DFT results

Q: What does r²SCAN+rVV10 give for the band of the antisymmetric deformation of CH3 bonded to three Mo (mixed with the umbrella of CH3 bonded to three Mo; the lower in wavenumber of 2 such; one mode per cell) at the reacting site after the step InMe3 → InMe2* + Me* on clean Mo(110) (cell covering 1.1 square nanometres) (remark: not checked against measurements; the product may have lower forms)?
A: The absolute IR intensity A per cell (E-field perpendicular to the surface) is 2.0 km/mol.

Q: What does r²SCAN+rVV10 give for the band of the antisymmetric Si-C stretch of CH3 bonded to Si (mixed with the rock of CH3 bonded to Si; motion of the slab's own bonds; 2 modes per cell) at the reacting site after the step O-H* + SiMe3Cl → O-SiMe3* + HCl on OH-terminated amorphous SiO₂ (4.1 OH nm⁻²) (cell covering 1.5 square nanometres) (remark: not checked against measurements; one small patch, and a learned potential made the glass; the product may have lower forms; less sure, as it couples to atoms that were held)?
A: The absolute IR intensity A per cell (E-field perpendicular to the surface) is 24 km/mol.

Task: estimate the r²SCAN+rVV10 result for the band of the antisymmetric C-H stretch of CH3 bonded to N (the higher in wavenumber of 2 such; 3 modes per cell) at the reacting site after the step S-H* + Hf(NMe2)4 → S-Hf(NMe2)3* + HNMe2 on Ge(100)-(2×1), with one SH and one H on each dimer, and every SH on the same side of the row (1.3 nm² cell) (remark: not checked against measurements; the product may have lower forms).
Answer: absolute IR intensity A per cell (E-field perpendicular to the surface) 3.4 km/mol

Q: What does DFT (PBEsol) give for the band of the C-C stretch of CH2 bonded to C and Si (mixed with the C-C stretch of CH3 bonded to C; rock of CH3 bonded to C; the lower in wavenumber of 2 such; one mode per cell) at the reacting site after the step O-H* + Si(nPr)Cl3 → O-Si(nPr)Cl2* + HCl on hydroxylated α-Al₂O₃(0001) surface with 15.3 bridging OH groups per nm² (cell covering 1.4 square nanometres) (remark: not checked against measurements; the product may have lower forms; rough, from few k-points)?
A: The integrated IR absorption intensity per cell, summed over both in-plane polarisations is 9.2 km/mol.